Compound & Space group & System & Functional & Remark & Result \\
\hline
ordered Sb₂Se₁.₅Te₁.₅ & Immm, #71 & (0 0 1) facet, d_slab = 10.8 Å & DFT (r2SCAN) & doubtful & work function 4.41 eV \\
GaBNP & P3m1 & (11-20) surface, 7.9 Å film & hybrid DFT (HSE06) & - & ionization potential 5.67 eV \\